DFT results

compound; system; theory; result
gaseous WCl5(OSiMe3)⁻; doublet, anion of: pentachloro(trimethylsiloxo)tungsten; ωB97X-D3(BJ); largest Cl-W-O angle 176 degrees
gaseous WOCl4(thf); name: tetrachlorooxo(tetrahydrofuran)tungsten; ωB97X-D3(BJ); "largest Cl-W-O angle 98 degrees; O-W-O angle 180 degrees"